With r2SCAN, we obtain for a Zn atom (bonded to 4 O; 3.75 Å from the defect) at interstitial H (charge +1; as a hydroxyl; nearest metals Ga at 2.4 Å, Zn at 2.6 Å, In at 2.6 Å, Ga at 3.1 Å and Ga at 3.5 Å) in a-InGaZnO (In:Ga:Zn = 1:1:4) (remark: not checked against measurements; a learned potential made the glass; without the cell's charged background, about 0.2 eV higher per unit of positive charge; with the core hole its sign may differ) an initial-state Zn 1s core-level binding energy shift relative to the Zn average in the defect-free film of -0.37 eV and a Zn 1s BE shift (initial state only, same atom, defective minus pristine) of 0.05 eV.
Calculations on the surface reaction NHN_ads → N2_ads + H_ads on single-crystal Mo(321) with optB88-vdW//rev-vdW-DF2 (remark: not checked against measurements) yield a ΔrE for separately adsorbed species of -0.93 eV.
Calculations on a surface O atom (bonded to 3 Ti, and to Si of the adsorbate; 0.1 Å above the adsorbate-free surface's top heavy atom) beside the adsorbed product of the step O-H* + SiMe3(NMe2) → O-SiMe3* + HNMe2 on O/TiN(111) (1 ML in bulk-continuation N sites, 1/3 of the O present as OH) (surface coverage 1.08 nm⁻²) with PBEsol ΔSCF on r2SCAN+rVV10 geometries (remark: its lab check passed, but had no case like this; an idealized termination; the product may have lower forms) yield a BE(O 1s) relative to the Fermi edge with single-line experimental calibration of 531.62 eV.
With HSE06 ΔSCF on r2SCAN geometries, we obtain for the C_N–V_N center in c-BN (charge 0, atom: C with 4 B at 1.51 to 1.58 Å, part of the defect) (remark: such values missed their lab check) a C 1s core-level binding energy shift relative to substitutional C on the N site in charge state -1 of 0.97 eV.
With r2SCAN+rVV10, we obtain for the etch step (*Si)2(*SiH)Si(OH) + HF(g) → (*Si)2(*SiH)SiF + H2O(g) (HF replacing OH) on (2×1)-reconstructed Si(100) with OH/H-capped dimers (one of each per dimer), every OH on the same side of the row (1.18 nm² supercell) a d_Si-F (new bond, product) of 1.62 Å.
Calculations on substitutional N on the O site in amorphous In-Zn-O (In:Zn = 5:1) (at an O site with original bond lengths of 1.86 and 1.98 Å (Zn–O) and 2.04 Å (In–O), EF at the CBM, relative to ½N2 and ½O2) with HSE06 (remark: a learned potential made the glass; not checked against measurements, and a related check on crystals missed; a single hole may be bound too weakly; one site in one model) yield an E_f (q = 0) of 4.37 eV.
With r2SCAN-D4//ωB97X-D3(BJ), we obtain for the gas-phase dissociative electron attachment e⁻ + Ga(NHMe) → Ga + NHMe⁻ (remark: not checked against measurements) a thermodynamic threshold (T = 0 K) of 2.96 eV.
With r2SCAN+rVV10, we obtain for the etch step *RhCl + *Cl → RhCl2(g) (the Rh is an adatom, and takes Cl from the terrace) on Rh(111) with a terrace Cl density of 1.0 per nm² (0.99 nm² supercell) (remark: r2SCAN+rVV10's magnetism here may be an artefact) an atomic charge of the reacting Cl atom at the transition state from Bader analysis of -0.45 e.
With LAK on r2SCAN geometries, we obtain for a Ga atom (neighbours O at 1.82, 1.83, 1.85 and 1.88 Å; nearest metal Ga at 3.11 Å; 4.9 Å from the defect) at an O vacancy (charge +1; the missing O was bonded to 1 In, 1 Ga and 2 Zn; nearest metals Zn at 2.2 Å, Ga at 2.3 Å, In at 2.5 Å, Zn at 2.7 Å and Zn at 2.9 Å) in a-InGaZnO (In:Ga:Zn = 1:1:2) (remark: a learned potential made the glass; this form is never the stable one in HSE06) a local s spin magnetization inside the PAW sphere of 0.002 electrons, a p-projected spin density integrated over the atomic PAW sphere of 0.002 electrons and a d-projected spin population within the atomic PAW sphere of 0.001 electrons.
With detailed balance with unit sticking on optB88-vdW//rev-vdW-DF2, we obtain for HCHO* on the Mo/N-terminated β-Mo2N(001) surface (remark: the same calculation in rev-vdW-DF2 missed its lab check on binding energies) a base-10 logarithm of the desorption rate constant in s⁻¹ at 200 °C of -6.4, a base-10 logarithm of the desorption rate constant in s⁻¹ at 300 °C of -2.2 and a base-10 logarithm of the desorption rate constant in s⁻¹ at 400 °C of 0.6.
With r2SCAN + SOC + Boltzmann transport with a constant relaxation time, we obtain for Li2IrGa [F-43m] (r2SCAN structure) (remark: the same calculation in r2SCAN missed its lab check on Hall coefficients for a constant mean free path; the mean Hall coefficient's sign depends on the scattering that is assumed) a low-field ordinary Hall constant at 295 K (positive if hole-like) of 0.122 ×10⁻¹⁰ m³/C.
With HSE06 on r2SCAN geometries, we obtain for an In atom (bonded to 5 O at 2.02 to 2.25 Å) in non-crystalline In-Ga oxide of metal composition In:Ga = 1:1 (sample 2, generated by quenching, no defect introduced) (remark: such values missed their lab check, which had only other elements; a learned potential made the glass; the sign means little, as η is near 1) a ¹¹⁵In quadrupolar coupling constant C_Q of 354 MHz.
With r2SCAN, we obtain for Si (Fd-3m) with As on 0.463% of the Si sites (2.3×10²⁰ cm⁻³) (periodic array of neutral dopants, at the undoped r2SCAN lattice, no spin-orbit coupling) (remark: not checked against measurements) a root-mean-square matrix element for electron scattering by dopants, multiplied by the cell volume, at wavevector transfer 0.39 Å⁻¹ and 0.00 eV from the band edge of 43 eV Å³.
Calculations on an In atom (bonded to 5 O; 3.34 Å from the defect) at interstitial H (charge -1; as a hydroxyl; nearest metals Zn at 2.6 Å, In at 2.8 Å, Ga at 2.9 Å, Ga at 2.9 Å and In at 3.1 Å) in amorphous InGaZnO4 of low density (5.53 g/cm³) with LAK on r2SCAN geometries (remark: such values missed their lab check, which had only other elements; a learned potential made the glass; it may ionize in a larger cell; metals trap two of the electrons, and in HSE06 such forms are almost never as stable as charge +1) yield a ¹¹⁵In quadrupolar coupling constant C_Q of -343 MHz.
Calculations on the V_Si–H_i center in 4H-SiC [P63mc, no. 186] (4H polytype, charge -1, C3v symmetry, local vibrational mode: the 2nd highest of 3, a bend or wag of H across its bond to C, 2-fold degenerate) with PBEsol at r2SCAN's lattice (remark: the ground state's spin is unsure) yield a vibrational frequency in the harmonic approximation of 978 cm-1.
Calculations on the gas-phase dissociation GeMe2(NH2)2⁺ → GeMe2(NH2)⁺ + NH2 with ωB97M-V//ωB97X-D3(BJ) (remark: not checked against measurements) yield a ΔE_diss(0 K) of 1.41 eV.
With rev-vdW-DF2, we obtain for the reaction Ni(CO)* → Ni* + CO* on Al/Ni-terminated NiAl(110) (remark: this method puts whole depositions too far uphill) a ΔrE for separately adsorbed species of 0.45 eV.
With ωB97M-V//ωB97X-D3(BJ), we obtain for the gas-phase reaction e + HfS → S⁺ + Hf + 2e (remark: not checked against measurements; includes a large, rough spin-orbit shift; an atom's spin-orbit lowering may be too small) a thermodynamic threshold (T = 0 K) of 16.26 eV.
With r2SCAN+rVV10//rev-vdW-DF2, we obtain for Al(CH3CH(CH2)CH3)I2 on the Al-terminated γ-TiAl(110) surface (remark: the same calculation in rev-vdW-DF2 missed its lab check; some starts fell apart, so it may be short-lived; the slab's lower magnetic state isn't used) an adsorbate binding energy (negative = attractive) of -2.08 eV and a reaction energy to form it from solid aluminum and gaseous CH4, HI and H2 of -1.24 eV.
Calculations on the W_Zn defect in zinc-blende ZnSe [F-43m, no. 216] with DD-RSH-CAM yield a zero-phonon line for electron capture in charge state +2 of 1.73 eV, a reorganisation energy λ for electron capture by a centre of charge +2 of 0.40 eV, a ⟨ħω⟩ (e⁻ capture, initial q = +2) of 22 meV, a lower limit on the Huang–Rhys factor for electron capture by a center of charge +2 of 18.0, a classical NMP barrier (e⁻ capture, initial charge state +2) of 1.10 eV and an emission peak energy for radiative electron capture in charge state +2 of 1.33 eV.
Calculations on the Ru_Mo defect in 2H-MoSe2 with r2SCAN+rVV10 with HSE06 band edges (remark: a charge may not be stable) yield a highest stable charge state of 2 e.
With r2SCAN+rVV10//rev-vdW-DF2, we obtain for dissociation of adsorbed SiBr3Cl into SiBr2Cl* and Br* on Si-terminated TaSi2(10-12) (remark: the same calculation in rev-vdW-DF2 missed its lab check) an activation energy (Ea) relative to the adsorbed reactant state of 0.42 eV and an ETS relative to the gas-phase reactant of -0.10 eV.
Calculations on the gas-phase reaction GeMeF3 → GeF3 + Me with CCSD(T)//PBE0-D3(BJ) yield a bond dissociation energy at 298 K (as an enthalpy) of 370.2 kJ mol⁻¹.
With r2SCAN, we obtain for the Rh_Ga defect in β-Ga2O3 [C2/m, no. 12] (0 charge state, on the gallium site with 6 oxygen neighbors between 1.94 and 2.07 Å) (remark: such values missed their lab check) an initial-state O 1s core-level binding energy shift relative to pristine bulk for an atom 2.0 Å from the defect center (3rd highest value among 3 inequivalent site types at that distance) of -0.01 eV, an O 1s binding-energy shift from the defect-free crystal in the initial-state approximation (average of 2 atoms 2.0 Å from the defect center, 2nd highest shift of 3 distinct groups at that distance) of 0.17 eV, an initial-state O 1s core-level binding-energy shift relative to the perfect crystal (single atom 2.0 Å from the defect center, highest value among 3 inequivalent sites at that distance) of 0.33 eV, a ΔEB(O 1s) relative to the perfect crystal (initial state, mean of 2 atoms 2.1 Å from the defect centre) of 0.32 eV and an initial-state shift in O 1s core-electron binding energy (ΔCEBE) from its perfect-crystal value, for a single atom 3.4 Å from the defect center of 0.08 eV.
With RPBE//rev-vdW-DF2, we obtain for the reaction Al(iPr-amd)I2* → Al(iPr-amd)I* + I* on Al-terminated θ-CuAl2(001) (iPr-amd: N,N'-diisopropylacetamidinate) an ETS relative to the gas-phase reactant of 1.13 eV.
With transition-state theory on optB88-vdW//r2SCAN+rVV10, we obtain for bis(ethylcyclopentadienyl)ruthenium adsorbed on a full inhibitor layer of bis(dimethylamino)dimethylsilane (bound by SiMe2(NMe2)2 + H* → SiC4H12N* + C2H7N; 1.8 per nm²), less one molecule per cell, on OH-terminated amorphous Al2O3 (7.2 OH nm⁻²) (A = 1.11 nm², P = 10 Pa) (remark: not checked against measurements; one patch of a glass that a learned potential made; the slab has a lower form; with estimated vibrations) a log10(θ) at adsorption-desorption equilibrium for the intact molecule, 250 °C, reactions ignored of -1.4.
Calculations on Si3Ge (P-4m2) with Bi on 2.08% of the Si sites (7.5×10²⁰ cm⁻³) (ordered alloy, periodic array of neutral dopants, site beside 2 Si and 2 Ge, at the undoped r2SCAN lattice, site symmetry mm2, no spin-orbit coupling) with r2SCAN (remark: the same calculation in HSE06 missed its lab check; another form is close in energy, and other methods may prefer it) yield a calculated bandgap shift upon doping, measured between the host-like band edges of -0.003 eV.
Calculations on the gas-phase dissociative ionization e⁻ + CH3CF2CH3 → CH3CFCH3⁺ + F + 2 e⁻ (parent molecule: 2,2-difluoropropane) with r2SCAN-D4//ωB97X-D3(BJ) yield a thermodynamic threshold (T = 0 K) of 12.16 eV.
Calculations on [CdCl(OH)(H2O)3](aq) (distorted trigonal bipyramidal, singlet) with B3LYP-D4/C-PCM with no outer waters yield a highest harmonic vibrational frequency of 3836 cm-1.
Calculations on the complexation equilibrium [Zn(H2O)6]²⁺ + SO4²⁻ ⇌ [Zn(SO4)(H2O)5] + H2O in water (ligand, in any protonation state: sulfate) with PBE0-D3(BJ)/SMD//B3LYP-D4 with no outer waters (remark: the same calculation in ωB97M-V/SMD missed its lab check; the method's mean absolute error on like measurements is 8.8 log units) yield a log10 of the complex formation constant at 25 °C of 10.2.
With PBEsol, we obtain for structurally amorphous Mo65Al35 (from a melt-quench simulation) (remark: a learned potential made the glass) a DOS at EF of 0.64 states/(eV atom).
Calculations on a single gas-phase pair of neutral N and Ga atoms (collision: head-on, energy: CM frame, electronic state: lowest found) with scalar-relativistic PBE0 (remark: not checked against measurements) yield a r_min at 1000 eV of 0.3795 Å and a r_min at 3000 eV of 0.2354 Å.